Computed values

monoclinic Zn2HfSnO6 (P2_1/c), (010) plane strained biaxially by -1.5% by GGA-PBEsol → E(ε) − E(0) 5.352 meV atom⁻¹, average in-plane stress (σ_xx + σ_yy)/2 (tensile > 0) -4.977 GPa
cubic Hf3NbO8 (Pm-3m), (001) plane strained biaxially by -3% by r²SCAN → E(ε) − E(0) 40.44 meV atom⁻¹, average in-plane stress (σ_xx + σ_yy)/2 (tensile > 0) -21.12 GPa
rock-salt strontium oxide (Fm-3m), +2% [001] uniaxial strain, lateral dimensions fixed by GGA-PBEsol → E(ε) − E(0) 3.355 meV atom⁻¹, stress along the uniaxial loading direction (positive for tension) 3.252 GPa
chalcopyrite copper indium diselenide, +4.5% axial strain in the [110] direction by GGA-PBE → E(ε) − E(0) 8.811 meV atom⁻¹, stress along the uniaxial loading direction (positive for tension) 2.538 GPa
monoclinic Al3As2PO12 (C2), +1.6% [001] uniaxial strain, lateral dimensions fixed by GGA-PBE → E(ε) − E(0) 0.591 meV atom⁻¹, stress along the uniaxial loading direction (positive for tension) 1.195 GPa
monoclinic ordered MoSe0.75Te1.25 (Pm), +3% [010] uniaxial strain, lateral dimensions fixed by rVV10 → E(ε) − E(0) 7.260 meV atom⁻¹, stress along the uniaxial loading direction (positive for tension) 3.002 GPa
In7P4As3 (Cm), +2.4% biaxial strain in the (001) plane by PET-MAD-S 1.6 (machine-learned potential) → E(ε) − E(0) 10.80 meV atom⁻¹, average in-plane stress (σ_xx + σ_yy)/2 (tensile > 0) 2.676 GPa
orthorhombic antimony selenide (Pnma), -4.5% [001] uniaxial strain, lateral dimensions fixed by PET-OMat-S+D3(BJ) (machine-learned potential) → E(ε) − E(0) 10.90 meV atom⁻¹, stress along the uniaxial loading direction (positive for tension) -3.105 GPa
Cs4HfZrI12 (R-3m), +1% biaxial strain in the (10-10) plane by PET-OMat-S (machine-learned potential) → E(ε) − E(0) 0.423 meV atom⁻¹, average in-plane stress (σ_xx + σ_yy)/2 (tensile > 0) 0.135 GPa
monoclinic ordered WS1.25Se0.75 (Pm), (001) plane strained biaxially by +1% by PET-OMAD-S+D3(BJ) (machine-learned potential) → E(ε) − E(0) 3.145 meV atom⁻¹, average in-plane stress (σ_xx + σ_yy)/2 (tensile > 0) 2.857 GPa
cubic silica (P2_13), -1.2% axial strain in the [110] direction by PET-OMat-S+D3(BJ) (machine-learned potential) → E(ε) − E(0) 0.451 meV atom⁻¹, stress along the uniaxial loading direction (positive for tension) -0.896 GPa
rhombohedral ScVC2 (R-3m), (10-10) plane strained biaxially by +2.4% by PET-OMat-S (machine-learned potential) → E(ε) − E(0) 16.38 meV atom⁻¹, average in-plane stress (σ_xx + σ_yy)/2 (tensile > 0) 10.03 GPa
monoclinic BaPI (Cc), (100) plane strained biaxially by +2.4% by SevenNet-l3i5 (machine-learned potential) → E(ε) − E(0) 2.873 meV atom⁻¹, average in-plane stress (σ_xx + σ_yy)/2 (tensile > 0) 0.456 GPa
rhombohedral ordered AlP0.25As0.5Sb0.25 (R3m), +1% [0001] uniaxial strain, lateral dimensions fixed by GFN1-xTB (tight binding) → E(ε) − E(0) 0.877 meV atom⁻¹, stress along the uniaxial loading direction (positive for tension) 1.205 GPa
trigonal K2PtC2 (P-3m1), (0001) plane strained biaxially by +1% by PBE0 (remark: doubtful: it includes the strain energy of another functional's geometry) → E(ε) − E(0) 0.866 meV atom⁻¹
cubic ordered Zn2Sn0.5Si0.5O4 (F-43m), +3.6% [110]/[001] shear strain by rigid-ion Morse (force field) → E(ε) − E(0) 3.471 meV atom⁻¹, tangential stress 2.956 GPa
GaAl2B2N5 (Cm), +2% uniaxial strain along [001] by SevenNet-l3i5 (machine-learned potential) → E(ε) − E(0) 3.168 meV atom⁻¹, stress along the uniaxial loading direction (positive for tension) 5.876 GPa
Ti4CN3 (C2/m), +1.2% biaxial strain in the (001) plane by GFN1-xTB (tight binding) → E(ε) − E(0) 3.759 meV atom⁻¹, average in-plane stress (σ_xx + σ_yy)/2 (tensile > 0) 4.681 GPa
titanium nitride, +1.6% [001] uniaxial strain, lateral dimensions fixed by PET-MAD-S 1.6 (machine-learned potential) → E(ε) − E(0) 3.727 meV atom⁻¹, stress along the uniaxial loading direction (positive for tension) 7.786 GPa
monoclinic hafnium oxide, -3% axial strain in the [001] direction by GGA-PBEsol → E(ε) − E(0) 6.365 meV atom⁻¹, stress along the uniaxial loading direction (positive for tension) -5.644 GPa
trigonal ordered Sn0.875Si0.125 (P3m1), (10-10) plane strained biaxially by +1.5% by GGA-PBE → E(ε) − E(0) 3.852 meV atom⁻¹, average in-plane stress (σ_xx + σ_yy)/2 (tensile > 0) 1.170 GPa
rhombohedral ordered Hg0.5Zn0.5S0.5Se0.5 (R3m), -3.6% [0001] uniaxial strain, lateral dimensions fixed by GGA-PBE → E(ε) − E(0) 10.99 meV atom⁻¹, stress along the uniaxial loading direction (positive for tension) -3.743 GPa
Ga2CS (R3m), +2% uniaxial strain along [0001], other dimensions held by MACE-MPA-0 (machine-learned potential) → E(ε) − E(0) 2.485 meV atom⁻¹, stress along the uniaxial loading direction (positive for tension) 2.373 GPa
t-selenium, -2.25% [11-20] uniaxial strain, lateral dimensions fixed by r²SCAN+D3(BJ) → E(ε) − E(0) 1.129 meV atom⁻¹, stress along the uniaxial loading direction (positive for tension) -0.528 GPa